Calculated properties

Within harmonic transition-state theory on RPBE//rev-vdW-DF2, MoI₄* → MoI₃* + I* on Mo-precovered, Si-terminated tetragonal MoSi₂(112) (19.4 Mo/nm²) (simulation cell of 1.24 nm² in the surface plane) (remark: the barrier may be too high, as the path starts above the reactants' lowest state; the surface itself rearranges; the layer rearranges into a lower form than its reference; only an estimate, as no saddle converged; may be too fast, as any rise to the separated fragments isn't counted; further bonds break past the saddle) is found to have a log10 of the reactive uptake coefficient per gas-surface collision at T = 300 °C of 0.0. the reaction Mo(CO)6* → Mo(CO)5* + CO* on Mo(321) precovered with 10.8 O per nm² (1.67 nm² cell) was studied in harmonic transition-state theory on r2SCAN+rVV10//rev-vdW-DF2 (remark: the same calculation in rev-vdW-DF2 missed its lab check on clean surfaces' barriers; the layer rearranges into a higher form than its reference, and a lower one may exist; any barrier to entering the layer is left out; may be too fast, as any rise to the separated fragments isn't counted), where its base-10 logarithm of the reaction probability per incident gas molecule at 300 °C, if not blocked by the layer equals -1.8. the reaction Cu(iPr-amd)* → Cu* + iPr-amd* on Al-terminated θ-CuAl2(001) precovered with 2.7 CH3CH(CH2)CH3 per nm² (1.83 nm² cell, iPr-amd: N,N'-diisopropylacetamidinate) was studied in harmonic transition-state theory on r2SCAN+rVV10//rev-vdW-DF2 (remark: the same calculation in rev-vdW-DF2 missed its lab check on clean surfaces' barriers; the surface itself rearranges; counts from the reactant's rearranged layer; the search may have missed a lower arrangement of the layer; may be too fast, as any rise to the separated fragments isn't counted), where its base-10 logarithm of the reaction probability per incident gas molecule at 300 °C, if not blocked by the layer equals 0.0. Al(CH₃)₃* dissociation to Al(CH₃)₂* and CH₃* on the Al-terminated RuAl(100) surface at a precoverage of 14.9 F nm⁻² (simulation cell of 1.07 nm² in the surface plane) was studied in harmonic transition-state theory on optB88-vdW//rev-vdW-DF2 (remark: the same calculation in rev-vdW-DF2 missed its lab check on clean surfaces' barriers; the surface itself rearranges; any barrier to entering the layer is left out), where its base-10 logarithm of the reaction probability per incident gas molecule at 300 °C, if not blocked by the layer equals -2.7. the reaction Al(CH3)2Cl* → Al(CH3)2* + Cl* on Al-terminated γ-TiAl(110) precovered with 4.4 N(CH3)2 per nm² (simulation cell of 1.37 nm² in the surface plane) was studied in harmonic transition-state theory on RPBE//rev-vdW-DF2 (remark: the saddle has no imaginary mode on a rigid slab; the layer rearranges into a higher form than its reference, and a lower one may exist; may be too fast, as any rise to the separated fragments isn't counted), where its base-10 logarithm of the reaction probability per incident gas molecule at 300 °C, if not blocked by the layer equals -25.7. HCHO(ads) → HCO(ads) + H(ads) on chd-precovered (1.9 nm⁻²) Ru(0001) (1.59 nm² cell, chd: 1,3-cyclohexadiene) was studied in harmonic transition-state theory on RPBE//rev-vdW-DF2 (remark: any barrier to entering the layer is left out), where its base-10 logarithm of the reaction probability per incident gas molecule at 300 °C, if not blocked by the layer equals -0.5. Within harmonic transition-state theory on r2SCAN+rVV10//rev-vdW-DF2, IrF₆* ⟶ IrF₅* + F* on a 7.6 nm⁻² Si-precovered, Si-terminated IrSi(011) surface (b < a < c) (simulation cell of 1.57 nm² in the surface plane) (remark: the same calculation in rev-vdW-DF2 missed its lab check on clean surfaces' barriers; the surface itself rearranges; may be too fast, as any rise to the separated fragments isn't counted; further bonds break past the saddle) is found to have a log10 of the reactive uptake coefficient per gas-surface collision at T = 300 °C of 0.0. the reaction AlH3(N(CH3)3)* → AlH2(N(CH3)3)* + H* on Rh(111) precovered with 2.5 Me-amd per nm² (1.57 nm² cell, Me-amd: N,N'-dimethylacetamidinate) was studied in harmonic transition-state theory on optB88-vdW//rev-vdW-DF2 (remark: the same calculation in rev-vdW-DF2 missed its lab check on clean surfaces' barriers; may be too fast, as any rise to the separated fragments isn't counted), where its base-10 logarithm of the reaction probability per incident gas molecule at 300 °C, if not blocked by the layer equals 0.0. the reaction HCHO* → HCO* + H* on Ir(111) precovered with 1.9 (EtCp) per nm² (1.61 nm² cell) was studied in harmonic transition-state theory on r2SCAN+rVV10//rev-vdW-DF2 (remark: the same calculation in rev-vdW-DF2 missed its lab check on clean surfaces' barriers; any barrier to entering the layer is left out; the saddle is mainly another motion than the bond's breaking), where its base-10 logarithm of the reaction probability per incident gas molecule at 300 °C, if not blocked by the layer equals 0.0. Within harmonic transition-state theory on rev-vdW-DF2, the reaction SiH3N(CH3)2* → N(CH3)2* + SiH3* on Si-terminated C54-TiSi2(111) precovered with 8.8 CH3 per nm² (1.36 nm² cell) (remark: this method missed its lab check on clean surfaces' barriers; the barrier may be far too high, as the path may not begin at the reactant's lowest pose; the surface itself rearranges; the layer rearranges into a higher form than its reference, and a lower one may exist; may include a further rebuilding of the surface; the barrier may be far too high, as the top wasn't joined to the reactant; no saddle, as the path falls straight to the products; may be too fast, as any rise to the separated fragments isn't counted) is found to have a base-10 logarithm of the reaction probability per incident gas molecule at 300 °C, if not blocked by the layer of -23.1. Within harmonic transition-state theory on RPBE//rev-vdW-DF2, Si₃H₈(ads) → SiH₃SiHSiH₃(ads) + H(ads) on Si-terminated TaSi₂(101̄2), CH₃O-precovered at 7.9 nm⁻² (simulation cell of 1.53 nm² in the surface plane) (remark: the layer has a lower arrangement that the search missed; the surface itself rearranges; counts from the reactant's rearranged layer; the top may be too high, as its layer is in a higher form than the reactant's; the search may have missed a lower arrangement of the layer; may include a further rebuilding of the surface; getting through the layer probably has a higher barrier; only an estimate, as no saddle converged; further bonds break past the saddle) is found to have a base-10 logarithm of the reaction probability per incident gas molecule at 300 °C, if not blocked by the layer of -31.5. Within harmonic transition-state theory on RPBE//rev-vdW-DF2, the reaction TaI5* → TaI4* + I* on Al-terminated Al3Ta(110) precovered with 5.7 I per nm² (1.4 nm² cell) (remark: the layer rearranges into a higher form than its reference, and a lower one may exist; any barrier to entering the layer is left out; no saddle was found on the path; may be too fast, as any rise to the separated fragments isn't counted) is found to have a base-10 logarithm of the reaction probability per incident gas molecule at 300 °C, if not blocked by the layer of -14.6. the reaction Al(CH3CH(CH2)CH3)3* → Al(CH3CH(CH2)CH3)2* + CH3CH(CH2)CH3* on Al/Ni-terminated NiAl(110) precovered with 2.4 Me-amd per nm² (1.64 nm² cell, Me-amd: N,N'-dimethylacetamidinate) was studied in harmonic transition-state theory on rev-vdW-DF2 (remark: this method missed its lab check on clean surfaces' barriers; the layer rearranges into a higher form than its reference, and a lower one may exist; any barrier to entering the layer is left out; may be too fast, as any rise to the separated fragments isn't counted), where its base-10 logarithm of the reaction probability per incident gas molecule at 300 °C, if not blocked by the layer equals -9.8. Within harmonic transition-state theory on r2SCAN+rVV10//rev-vdW-DF2, the reaction RuCp2* → Ru(cyclo[CCHCHCHCH])(Cp)* + H* on Ru/Si-terminated CsCl-type RuSi(110) (remark: the same calculation in rev-vdW-DF2 missed its lab check on barriers; the barrier may be too low, as DFT didn't follow the whole path) is found to have a log10 of the reactive uptake coefficient per gas-surface collision at T = 300 °C of -0.5. the reaction Ni(CH₂CHCH₂)₂* → Ni(CH₂CHCH₂)* + CH₂CHCH₂* on Ni/Si-terminated NiSi(111) precovered with 5.2 I per nm² (simulation cell of 1.16 nm² in the surface plane) was studied in harmonic transition-state theory on RPBE//rev-vdW-DF2 (remark: the saddle has no imaginary mode on a rigid slab; the surface itself rearranges; may be too fast, as any rise to the separated fragments isn't counted), where its base-10 logarithm of the reaction probability per incident gas molecule at 300 °C, if not blocked by the layer equals -23.5. Within harmonic transition-state theory on RPBE//rev-vdW-DF2, Cl loss from adsorbed AlCl₃ to give AlCl₂* and Cl* on the Al/Sc termination of Al₃Sc(111) in the presence of preadsorbed Sc (10.3 atoms nm⁻²) (simulation cell of 1.16 nm² in the surface plane) (remark: the surface itself rearranges; the program warned about an electronic state; may be too fast, as any rise to the separated fragments isn't counted) is found to have a log10 of the reactive uptake coefficient per gas-surface collision at T = 300 °C of 0.0. Within harmonic transition-state theory on rev-vdW-DF2, TiF₄(ads) → TiF₃(ads) + F(ads) on Al-terminated Al₃Ti(110), C₂H₅-precovered at 5.7 nm⁻² (simulation cell of 1.4 nm² in the surface plane) (remark: this method missed its lab check on clean surfaces' barriers; the barrier may be too high, as the path starts above the reactants' lowest state; the saddle has no imaginary mode on a rigid slab; the layer rearranges into a higher form than its reference, and a lower one may exist; any barrier to entering the layer is left out; may be too fast, as any rise to the separated fragments isn't counted) is found to have a base-10 logarithm of the reaction probability per incident gas molecule at 300 °C, if not blocked by the layer of -6.4. dissociation of adsorbed Si₃H₈ into SiH₃SiH₂SiH₂* and H* on Ni-terminated δ-Ni₂Si(100) (lattice parameters b < a < c) bearing 5.7 Cl atoms per nm² (simulation cell of 1.05 nm² in the surface plane) was studied in harmonic transition-state theory on r2SCAN+rVV10//rev-vdW-DF2 (remark: the same calculation in rev-vdW-DF2 missed its lab check on clean surfaces' barriers), where its base-10 logarithm of the reaction probability per incident gas molecule at 300 °C, if not blocked by the layer equals 0.0. Si₃H₈(ads) → SiH₃SiH₂SiH₂(ads) + H(ads) on Si-terminated NbSi₂(101̄2), N(CH₃)₂-precovered at 3.9 nm⁻² (simulation cell of 1.53 nm² in the surface plane) was studied in harmonic transition-state theory on RPBE//rev-vdW-DF2 (remark: the surface itself rearranges; the layer rearranges into a higher form than its reference, and a lower one may exist; any barrier to entering the layer is left out), where its base-10 logarithm of the reaction probability per incident gas molecule at 300 °C, if not blocked by the layer equals -19.2. Within harmonic transition-state theory on rev-vdW-DF2, Si₂H₆(ads) → SiH₃SiH₂(ads) + H(ads) on tetragonal WSi₂(112) (Si termination, Si precoverage 14.5 nm⁻²) (simulation cell of 1.24 nm² in the surface plane) (remark: this method missed its lab check on clean surfaces' barriers; the surface itself rearranges; the layer rearranges into a lower form than its reference; the search may have missed a lower arrangement of the layer) is found to have a log10 of the reactive uptake coefficient per gas-surface collision at T = 300 °C of -0.7.